Calculated properties

| compound | symmetry | functional | bandgap difference (lowest direct − fundamental, DD-r2SCANH) [eV] |
|---|---|---|---|
| Li3SbS4 (lithium thioantimonate) | No. 31 | DD-r²SCANH with spin-orbit coupling | 0.08 |